Calculations on LaCuO2 (P63/mmc) with PBEsol (remark: doubtful: two programs disagree under PBEsol) yield a directional harmonic mean hole mass ⟨1/m_h*⟩⁻¹ of 1.993 mₑ.

With r2SCAN, we obtain for BaSrMgTe3 (Cmcm) a directional harmonic mean hole mass ⟨1/m_h*⟩⁻¹ of 0.537 mₑ.